DFT results

## initially bare diamond(100), with symmetric dimers (2×1), after adsorbing 7.9 HF per nm², 1.01 nm² cell
r2SCAN+rVV10 results
remark: r2SCAN+rVV10's magnetism here may be an artefact
avg. Bader partial charge, added H on 1 C: 0.08 e
d(H-C), mean for added H bonded to 1 C: 1.088 Å

## fluorinated wurtzite ZnO(10-10), with 11.9 F per nm², band of the antisymmetric Zn-F stretch of F bonded to three Zn (mixed with the skeletal bend at Zn bonded to four F and O; skeletal bend at Zn bonded to two F and two O; 10 modes per cell), 1.3 nm² cell
DFT (PBEsol) results
remark: not checked against measurements; less sure, as it couples to atoms that were held; rough, from few k-points
IR intensity per cell summed over both in-plane directions: 1100 km/mol

## GaAs(110) surface without adsorbates, reaction Si2H6(g) → SiH3* + SiH3* (dissociative adsorption; SiH3 goes to the Ga atom and SiH3 to the As atom) at two bonded surface atoms (bare Ga and bare As), 1.35 nm² cell
r2SCAN+rVV10 results
remark: this method missed its lab check on barriers
activation energy from the adsorbed state: 1.26 eV
transition-state energy relative to the separated reactants: 0.81 eV
activation energy of the reverse reaction: 1.84 eV
overall reaction barrier, maximum energy rise from any state to a subsequent state: 1.26 eV

## In-Zn-O in the amorphous phase (In:Zn at. ratio 2:1), O atom (bonded to 4 In; 3.50 Å from the defect) at interstitial H (charge +1; as a hydroxyl; nearest metals Zn at 2.5 Å, In at 2.6 Å, In at 2.6 Å, Zn at 2.7 Å and In at 2.8 Å)
DFT (r2SCAN) results
remark: such values missed their lab check; a learned potential made the glass; the sign means little, as η is near 1
¹⁷O quadrupole coupling C_Q (eQV_zz/h): -1.56 MHz
electric-field-gradient (EFG) asymmetry η: 0.90

## MoBr4* → MoBr3* + Br* on Si-terminated Mo3Si(110) with 8.9 Si/nm² preadsorbed, 1.35 nm² cell
r2SCAN+rVV10//rev-vdW-DF2 results
remark: the same calculation in rev-vdW-DF2 missed its lab check on clean surfaces' barriers; the saddle has no imaginary mode on a rigid slab
transition-state level on the energy profile, with the gas-phase reactant as zero: -2.58 eV

## w-AlN, complex formed by Hf incorporated on the Al sublattice and C incorporated on the N sublattice, in its lowest form at each charge
hybrid DFT (HSE06) results
remark: a charge isn't stable at this strain; not checked against measurements
variation in defect formation energy with Fermi level at the top of the valence band, charge state -1, isotropic volume change of +1.5%: -265 meV
ΔE_form (+2% biaxial strain, (001) plane, q = -1, EF at VBM): -850 meV

## an As vacancy near the interface of Al2O3 on Ga-terminated GaAs(001), 7.6 Å into the GaAs from interface 1, the upper cation-terminated (001) face of GaAs against Al2O3, at a site bonded to 4 Ga
TASK results
remark: one site in one model; a metastable level in HSE06; the same calculation in HSE06 missed its lab check
+1/0 CTL relative to the GaAs VBM: 0.60 eV
0/-1 CTL relative to the GaAs VBM: 0.45 eV

## non-crystalline HfO2 bearing 6.7 surface OH groups per nm², reaction O-H* + InMe3 → O-InMe2* + CH4 (first ligand exchange), 1.19 nm² cell
HSE06-D3(BJ)//r2SCAN+rVV10 results
remark: not checked against measurements; one patch of a glass that a learned potential made
E_ads before reaction (negative = bound): -1.26 eV
overall reaction energy ΔE (isolated reactants → isolated products): -2.10 eV
energy of reaction ΔEr at the most favourable site studied (reactants and products both separated): -2.14 eV
energy of the adsorbed products relative to the separated reactants, prior to desorption: -2.32 eV
energy change on desorption of the product molecule (adsorbed → gas): 0.22 eV

## 2H-WSe2, complex formed by P incorporated on the Se sublattice and O incorporated on the Se sublattice, 2H polytype, at the measured lattice, charge -1, C3v symmetry, local vibrational mode: the 2nd highest of 5, 2-fold degenerate
RPBE results
ω_harm: 460 cm⁻¹

## wurtzite GaN (space group #186), complex formed by Zn incorporated on the Ga sublattice and Mg incorporated on the Ga sublattice, charge 0, spin 1, about Cs symmetry
hybrid DFT (HSE06) results
remark: probably depends on the cell's size
spin population summed over all Ga atoms: -0.09 electrons
spin population summed over all Mg atoms: 0.01 electrons
spin population summed over all N atoms: 2.03 electrons
spin population summed over all Zn atoms: 0.05 electrons

## InGaZnO4 (R3m) doped with tantalum to 7.7×10²⁰ atoms/cm³ (6.25% of the zinc sites), crystal with Ga and Zn in separate layers, periodic array of neutral dopants, at the undoped r2SCAN lattice, site symmetry m, no spin-orbit coupling
LAK on r2SCAN geometries results
remark: not checked against measurements
free-electron count per dopant: 3

## a free-standing (0001) film of 7 cation layers cut from α (corundum, R-3c) Al2O3, indexed on a 4.8 × 4.8 × 13.0 Å cell, 2×2 cell, bare, doped with 2 Mg for Al and 1 O vacancy per 78 Å² cell, dopants in the outermost cation layer
r2SCAN+rVV10 results
remark: not checked against measurements
mean doping-induced bond-vector change in cation layer 1 from the dopant-side face: 0.31 Å
mean doping-induced bond-vector change in cation layer 2 from the dopant-side face: 0.12 Å
mean doping-induced bond-vector change in cation layer 3 from the dopant-side face: 0.03 Å
mean doping-induced bond-vector change in cation layer 4 from the dopant-side face: 0.01 Å
mean doping-induced bond-vector change in cation layer 5 from the dopant-side face: 0.00 Å
mean doping-induced bond-vector change in cation layer 6 from the dopant-side face: 0.00 Å

## the aqueous reaction HCl + In(NH2)2(NH3)(NHIn(NH2)2(NH3)) → InCl(NH2)2(NH3) + In(NH2)3(NH3), undissociated molecules at 1 mol/L in pure water, no explicit solvent
ωB97M-V/SMD//B3LYP-D4 results
remark: checked against only a few measurements
Gibbs free energy of reaction at 25 °C: -122.7 kJ/mol
electronic reaction energy ΔE: -110.0 kJ/mol

## the reaction CH2CCHCCH* → CH2CCHCC* + H* on Al-terminated NiAl(100)
optB88-vdW//rev-vdW-DF2 results
remark: not checked against measurements
reaction energy relative to isolated adsorbed species, without coadsorbate interactions: 0.39 eV

## low-cristobalite SiO2 (101) facet carrying trimethylsilyloxy groups at 2.4/nm² and OH at 2.4/nm², O atom (in a molecule with no bond to the surface; bonded to H and O; donating an H bond to O; one of 2 alike) of intact adsorbed H2O2, coverage 0.61 per nm²
HSE06 ΔSCF on r2SCAN+rVV10 geometries results
remark: its lab check passed, but had no case like this; one of several forms of this termination; at best metastable, as a reacted form is lower; less sure, as electrons probably drifted into a level that the hole pulls down
BE(O 1s) relative to E_vac of the surface prior to adsorption (single-line experimental calibration): 538.54 eV
XPS chemical shift of O 1s from the substrate component: 1.31 eV

## an adlayer of Cp on Si/Ti-terminated C54-TiSi2(131) (axes a < b < c), 1.84 nm² cell
rev-vdW-DF2 results
remark: not checked against measurements
mean energy of formation per adsorbate from CH4(g) and H2(g) at 3.8 per nm²: 4.86 eV
mean energy of formation per adsorbate from CH4(g) and H2(g) at 4.3 per nm²: 5.15 eV